DFT results

1. IrPdCuGa [F-43m], (110) surface plane, t_film = 10.6 Å: HISS average DOS within approximately ±0.2 eV of the Fermi level 0.298 states/eV per atom
2. NbCo2Ga [Fm-3m], (110) surface, 6.2 Å film: PBEsol average DOS within approximately ±0.2 eV of the Fermi level 0.872 states/eV per atom, spin polarization P close to the Fermi level -2.95 %
3. PtNi2Cu3 [Cm], (010) surface plane, t_film = 6.5 Å: vdW-DF-C09 average DOS within approximately ±0.2 eV of the Fermi level 1.068 states/eV per atom, spin polarization P close to the Fermi level -46.79 %, highest spin magnetic moment among all atomic sites 0.528 μ_B
4. Ni2Cu4Al [R3m], (11-20) surface plane, t_film = 6.4 Å: LDA (remark: doubtful) average DOS within approximately ±0.2 eV of the Fermi level 0.797 states/eV per atom, highest spin magnetic moment among all atomic sites 0.414 μ_B
5. LaRhGe2 [Cmcm], (001) surface plane, t_film = 4.3 Å: r²SCAN average DOS within approximately ±0.2 eV of the Fermi level 0.805 states/eV per atom
6. PtCu3 [I4/mmm], (100) surface plane, t_film = 9.3 Å: r²SCAN+D3(BJ)+SOC (remark: doubtful) average DOS within approximately ±0.2 eV of the Fermi level 0.298 states/eV per atom
7. Mn2AsSb [P-6m2], (11-20) surface plane, t_film = 3.7 Å: r²SCAN average DOS within approximately ±0.2 eV of the Fermi level 0.544 states/eV per atom, highest spin magnetic moment among all atomic sites 4.054 μ_B
8. Hf3MoRu2 [P4/mmm], (110) surface plane, t_film = 6.8 Å: r²SCAN+SOC average DOS within approximately ±0.2 eV of the Fermi level 1.033 states/eV per atom
9. Pt4Cu3Al3 [P3m1], (11-20) surface plane, t_film = 6.2 Å: PBEsol (remark: doubtful) average DOS within approximately ±0.2 eV of the Fermi level 0.424 states/eV per atom
10. Hf2WTiO8 [Imm2], (010) surface plane, t_film = 10.1 Å: r²SCAN average DOS within approximately ±0.2 eV of the Fermi level 0.174 states/eV per atom
11. TaWMo [I4mm]: PBEsol average DOS within approximately ±0.2 eV of the Fermi level 0.387 states/eV per atom, mean Fermi velocity ⟨v_F⟩ 8.085 10⁵ m/s
12. BaPtAuBiSb [P21/m], (010) surface, 7.2 Å film: HSE06 (remark: doubtful) average DOS within approximately ±0.2 eV of the Fermi level 0.417 states/eV per atom